First-principles data

Calculations on vanadium substituting for silicon adjacent to beryllium substituting for silicon in 4H-silicon carbide (#186) (4H polytype, charge -2, spin 1/2, on the hexagonal site of Si and the quasi-cubic site of Si, about Cs symmetry, nucleus: Si with 4 C at 1.87 to 1.91 Å, 3.21 Å from the atom with the most spin, mean of 2 alike) with HSE06 hybrid DFT (remark: the isotropic part lacks core polarization) yield a ²⁹Si A-tensor principal component of least magnitude of -23.4 MHz, a median-magnitude eigenvalue of A(²⁹Si) of -23.6 MHz and a largest-magnitude principal value of the ²⁹Si hyperfine tensor of -27.8 MHz.